N₂H₄* → 2 NH₂* on F-precovered Ru(0001) (11.8 F/nm²) (1.02 nm² of surface per periodic cell) was studied in optB88-vdW//rev-vdW-DF2 (remark: the same calculation in rev-vdW-DF2 missed its lab check on clean surfaces' barriers; any barrier to entering the layer is left out), where its energy of the transition state relative to the gas-phase reactant equals -1.47 eV.
Within optB88-vdW//rev-vdW-DF2, BH₃* dissociation to BH₂* + H* on Cl/Mo(321) with 7.2 Cl atoms/nm² (1.11 nm² of surface per periodic cell) (remark: the same calculation in rev-vdW-DF2 missed its lab check on clean surfaces' barriers; the layer rearranges into a higher form than its reference, and a lower one may exist; any barrier to entering the layer is left out; the top lies below the separated reactants or products) is found to have an energy of the transition state relative to the gas-phase reactant of -2.05 eV.
Within optB88-vdW//rev-vdW-DF2, H₂O₂* dissociation to 2 OH* on the Ir(111) surface covered with 2.9 CH₂CHCH₂ per nm² (1.03 nm² of surface per periodic cell) (remark: the same calculation in rev-vdW-DF2 missed its lab check on clean surfaces' barriers; any barrier to entering the layer is left out) is found to have an energy of the transition state relative to the gas-phase reactant of -0.52 eV.
Within optB88-vdW//rev-vdW-DF2, the reaction HCHO* → HCO* + H* on Rh(111) precovered with 1.9 (EtCp) per nm² (1.57 nm² cell) (remark: the same calculation in rev-vdW-DF2 missed its lab check on clean surfaces' barriers; any barrier to entering the layer is left out) is found to have an energy of the transition state relative to the gas-phase reactant of -0.86 eV.
the reaction SiH3N(CH3)2* → N(CH3)2* + SiH3* on Si-terminated CoSi2(111) precovered with 4.0 (Cp) per nm² (1.49 nm² of surface per periodic cell) was studied in r2SCAN+rVV10//rev-vdW-DF2 (remark: the same calculation in rev-vdW-DF2 missed its lab check on clean surfaces' barriers; the layer has a lower arrangement that the search missed; the barrier may be too high, as the path starts above the reactants' lowest state; the barrier may be too low, as DFT didn't follow the whole path), where its energy of the transition state relative to the gas-phase reactant equals 1.76 eV.
Within RPBE//rev-vdW-DF2, SiF₃CH₃(ads) → CH₃(ads) + SiF₃(ads) on Mo₅Si₃(110) with Si termination is found to have an energy of the transition state relative to the gas-phase reactant of 2.28 eV.
the reaction AlCl3* → AlCl2* + Cl* on Al-terminated θ-CuAl2(001) precovered with 3.8 (Cp) per nm² (1.83 nm² of surface per periodic cell) was studied in r2SCAN+rVV10//rev-vdW-DF2 (remark: the same calculation in rev-vdW-DF2 missed its lab check on clean surfaces' barriers; the surface itself rearranges; the layer rearranges into a higher form than its reference, and a lower one may exist; the search may have missed a lower arrangement of the layer; any barrier to entering the layer is left out; only an estimate, as no saddle converged), where its energy of the transition state relative to the gas-phase reactant equals 0.09 eV.
Within RPBE//rev-vdW-DF2, the reaction SiH2Cl2* → SiH2Cl* + Cl* on Si-terminated NbSi2(10-12) precovered with 7.8 CH3 per nm² (1.53 nm² cell) (remark: the surface itself rearranges; the layer rearranges into a higher form than its reference, and a lower one may exist; may include a further rebuilding of the surface; any barrier to entering the layer is left out) is found to have an energy of the transition state relative to the gas-phase reactant of 2.11 eV.
the elementary step Ni(CH₂CHCH₂)₂* → Ni(CH₂CHCH₂)(CH₂CHCH)* + H* on NiSi(111) (Ni/Si termination, N(CH₃)₂ precoverage 2.6 nm⁻²) (1.16 nm² of surface per periodic cell) was studied in r2SCAN+rVV10//rev-vdW-DF2 (remark: the same calculation in rev-vdW-DF2 missed its lab check on clean surfaces' barriers; the layer rearranges into a higher form than its reference, and a lower one may exist; any barrier to entering the layer is left out), where its energy of the transition state relative to the gas-phase reactant equals -1.14 eV.
the reaction AlH3(N(CH3)3)* → AlH2(N(CH3)3)* + H* on Al/Ir-terminated IrAl(110) precovered with 15.6 Ir per nm² (1.02 nm² cell) was studied in r2SCAN+rVV10//rev-vdW-DF2 (remark: the same calculation in rev-vdW-DF2 missed its lab check on clean surfaces' barriers), where its energy of the transition state relative to the gas-phase reactant equals -4.52 eV.
Within RPBE//rev-vdW-DF2, the reaction Si3H8* → SiH3SiHSiH3* + H* on Mo/Si-terminated tetragonal MoSi2(110) (remark: it probably has a faster way to split) is found to have an energy of the transition state relative to the gas-phase reactant of -1.50 eV.
Within r2SCAN+rVV10//rev-vdW-DF2, AlCl₃* → AlCl₂* + Cl* on Sc-precovered Al/Sc-terminated Al₃Sc(111) (10.3 Sc/nm²) (1.16 nm² of surface per periodic cell) (remark: the same calculation in rev-vdW-DF2 missed its lab check on clean surfaces' barriers; the surface itself rearranges; may include the slab's own magnetism; the program warned about an electronic state) is found to have an energy of the transition state relative to the gas-phase reactant of -4.12 eV and an energy of the transition state less that on the clean surface, both relative to the gas of -2.40 eV.
Within rev-vdW-DF2, the reaction Ni(tmeda)Cl2* → Ni(tmeda)Cl* + Cl* on Al/Ni-terminated NiAl(110) precovered with 5.5 C2H5 per nm² (1.64 nm² cell, tmeda: tetramethylethylenediamine) (remark: this method missed its lab check on clean surfaces' barriers; the layer has a lower arrangement that the search missed; the saddle has no imaginary mode on a rigid slab; the layer rearranges into a higher form than its reference, and a lower one may exist; the search may have missed a lower arrangement of the layer; any barrier to entering the layer is left out) is found to have an energy of the transition state relative to the gas-phase reactant of -0.52 eV.